DFT results

Calculations on a C15b LaMgNi₄(210) slab (no spin) with r2SCAN+rVV10 yield a surface energy σ of 1.79 J/m^2.
With DFT (r2SCAN), we obtain for an A15 Ta₃Sn(221) slab a surface energy σ of 2.17 J/m^2.
Calculations on a Fe₅GaAl₄(110) slab (space group #123) with DFT (r2SCAN) yield a surface energy σ of 1.81 J/m^2.
With DFT (r2SCAN), we obtain for a CuAl2-type Ta₂Ni(301) slab (space group #140) (no spin) a surface energy σ of 3.06 J/m^2.
With DFT (r2SCAN), we obtain for a MnGa₂(100) slab (space group #123) a surface energy σ of 1.17 J/m^2.
Calculations on the (001) surface of ScRu2Si2 (space group I4/mmm) with DFT (r2SCAN) yield a surface energy σ of 1.48 J/m^2.
With DFT (r2SCAN), we obtain for a Zr₅AgBi₃(112̄2) slab (space group #193) a surface energy σ of 1.23 J/m^2.
Calculations on a Cr₂B(101) slab (space group #140) (no spin) with DFT (r2SCAN) yield a surface energy σ of 3.67 J/m^2.
With DFT (r2SCAN), we obtain for a Cs₃CoF₅(101) slab (space group #140) (remark: may be polar) a surface energy σ of 0.35 J/m^2.
Calculations on a Mn₂VAl(110) slab (space group #225) with DFT (r2SCAN) yield a surface energy σ of 1.94 J/m^2.
Calculations on a Cd₂Ge₂As₃P(310) slab (space group #5) with DFT (r2SCAN) yield a surface energy σ of 0.66 J/m^2.
Calculations on the (10-12) surface of Th2NiP2 (space group P63/mmc) (no spin) with DFT (r2SCAN) yield a surface energy σ of 1.48 J/m^2.
Calculations on the (211) surface of CdSnSb2 (space group I-42d) with r2SCAN+rVV10 yield a surface energy σ of 0.57 J/m^2.
With DFT (r2SCAN), we obtain for a TaVNi(102) slab (space group #38) (no spin) a surface energy σ of 2.95 J/m^2.
Calculations on a Mn₁₂Fe₁₇(110) slab (space group #217) with DFT (r2SCAN) yield a surface energy σ of 2.07 J/m^2.
With DFT (r2SCAN), we obtain for a ZrCo₆Ge₆(112̄3) slab (space group #191) (no spin) a surface energy σ of 1.85 J/m^2.
With DFT (r2SCAN), we obtain for the (010) surface of CaB2C6 (space group Fmm2) a surface energy σ of 0.99 J/m^2.
With DFT (r2SCAN), we obtain for a Sc₃Ni₃Al(112) slab (space group #63) (no spin) a surface energy σ of 1.69 J/m^2.
With DFT (r2SCAN), we obtain for a Li₂TeS₃(100) slab (space group #14) a surface energy σ of 0.16 J/m^2.
Calculations on a MnGeO₃(120) slab (space group #62) with DFT (r2SCAN) yield a surface energy σ of 0.99 J/m^2.
With r2SCAN+rVV10, we obtain for an In₂AlAsSe₃(310) slab (space group #8) a surface energy σ of 0.58 J/m^2.
Calculations on the (110) surface of Mn2Te3O8 (space group C2/c) with r2SCAN+U yield a surface energy σ of 0.39 J/m^2.
With r2SCAN+rVV10, we obtain for a Sb₂Se₂S(100) slab (space group #62) a surface energy σ of 0.20 J/m^2.
With DFT (r2SCAN), we obtain for a RbNaPbO₃(101) slab (space group #63) a surface energy σ of 0.58 J/m^2.
Calculations on a Ca₂ZnSi(201̄) slab (space group #11) with DFT (r2SCAN) yield a surface energy σ of 0.76 J/m^2.
Calculations on a MgCuAs(331) slab (space group #216) with DFT (r2SCAN) yield a surface energy σ of 0.87 J/m^2.
With DFT (r2SCAN), we obtain for a LiBa₂ZnFeN₃(100) slab (space group #9) a surface energy σ of 0.62 J/m^2.
Calculations on a LuInO₃(111) slab (space group #73) with DFT (r2SCAN) yield a surface energy σ of 1.05 J/m^2.
With DFT (r2SCAN), we obtain for a calcite-type InBO₃(101̄4) slab (space group #167) a surface energy σ of 0.92 J/m^2.
With DFT (r2SCAN), we obtain for a tetragonal CaTiO₃(110) slab (space group #140) a surface energy σ of 1.24 J/m^2.
With DFT (r2SCAN), we obtain for an Y₃Ni₃Ga₈(011) slab (space group #71) (no spin) a surface energy σ of 1.37 J/m^2.
Calculations on a Fe₂CoAl(110) slab (space group #216) with DFT (r2SCAN) yield a surface energy σ of 2.20 J/m^2.